First-principles data

Formula; Symmetry; System; Method; Remark; Surface energy [J/m2]
ordered Ga0.875Al0.125Sb; F-43m; (110) slab; r2SCAN+rVV10; -; 0.70
InPd2La; P63/mmc; (10-16) slab; DFT-r2SCAN; -; 1.07
W8Ti; I4/mmm; (211) slab; DFT-r2SCAN; -; 3.73
Ru4TaHf3; P4/mmm; (104) slab; DFT-r2SCAN; -; 2.34
HoSc4Mg5; P4/mmm; (110) surface; DFT-r2SCAN; -; 1.04
Mg2Si2Sb3P; C2; (001) slab; DFT-r2SCAN; may be polar; 0.76
Ca2W3O8; Cm; (010) surface; r2SCAN+rVV10; -; 1.86
NiHf2; I4/mcm; (101) slab, treated as non-magnetic; DFT-r2SCAN; -; 2.03
NdCu4Ag; F-43m; (211) surface; DFT-r2SCAN; -; 1.43
La6N5; C2/m; (20-1) slab; DFT-r2SCAN; -; 0.82
chalcopyrite Ga2AsP; I-42d; (110) surface; r2SCAN+rVV10; -; 0.95
TiHf2N; Immm; (001) slab; DFT-r2SCAN; -; 2.29
TaAg3Se4; P-43m; (210) slab; r2SCAN+rVV10; -; 0.53
Mn3Ni7Ge2; I4/mmm; (116) surface; DFT-r2SCAN; -; 1.64
CoGa2Al6; P-62m; (11-20) surface, no spin; DFT-r2SCAN; -; 1.25
chromium gallium carbide (Cr2GaC); P63/mmc; (20-21) slab; DFT-r2SCAN; -; 1.95
Ti2AlO5; Cmcm; (110) slab; DFT-r2SCAN; -; 0.92
VSb3O7; P-1; (010) slab; r2SCAN+rVV10; -; 0.53
GaHg2AgS4; Pmn21; (120) slab; r2SCAN+rVV10; -; 0.33
CrGaSe3; Pnma; (001) slab; r2SCAN+rVV10; -; 0.40
Y2Si3; Imm2; (013) slab; DFT-r2SCAN; -; 0.92
ordered ZnTe0.5Se0.5; P-4m2; (100) slab; r2SCAN+rVV10; -; 0.47
ordered FeGe0.5Si0.5; P4/mmm; (001) slab, treated as non-magnetic; DFT-r2SCAN; -; 1.36
hexagonal niobium disilicide; -; (10-11) slab; DFT-r2SCAN; -; 1.94
AuPd4B; C2/m; (11-2) slab; DFT-r2SCAN; -; 1.55
Ga2Ag4Na; I4/mmm; (101) slab; DFT-r2SCAN; -; 0.71
Co4YB; P6/mmm; (20-21) slab; DFT-r2SCAN; -; 2.20
Zr4AlN3; P63/mmc; (10-11) slab; DFT-r2SCAN; -; 2.00
NbCoLaCaO6; Pc; (011) slab; DFT-r2SCAN; may be polar; 1.18
YVFe11; Imm2; (101) surface; DFT-r2SCAN; -; 2.20
BaRb2O2; Pbcn; (121) slab; DFT-r2SCAN; -; 0.32
AlICl2; C2/m; (31-1) slab; r2SCAN+rVV10; perhaps lowered by a distortion; 0.11